{"compound": "O2 on clean Ni(111)", "system": "coverage 1.20 per nm², intact", "method": "rev-vdW-DF2", "remark": "at best metastable, as a reacted form is lower in r2SCAN+rVV10", "shortest O-Ni bond length between adsorbate and surface [Å]": 1.81}